First-principles data

crystal; case; method; remark; Bader partial charge on the recoil germanium atom before it is kicked [e]; average Bader charge on the bonded Ge neighbours prior to recoil [e]
bare buckled-dimer Ge(100)-p(2×2) + Cl (6.3 nm⁻²); recoil ejection of GeCl from the surface, whole GeCl group kicked along the outward surface normal, 3 Ge–Ge bonds to the surface, group's Ge atom 2.03 Å below the topmost atom, 1.28 nm² cell, 0 K; r²SCAN; Bader's method divides the host's own bonds unreliably; 0.48; 0.15